Computed values

Formula & Space group & Case & experiment & Functional & Calculated band gap [eV] \\
\hline
cubic SnO2 (001) surface & No. 205 & 10.2 Å thick film & SnO2 (P42/mnm): band gap = 3.6 eV (n-type) & HSE03 & 1.7 \\
polar orthorhombic ZrO2 (100) surface & - & 10.5 Å thick film & bulk ZrO2 (phase not stated): band gap = 5.8 eV & PW91 & 3.6 \\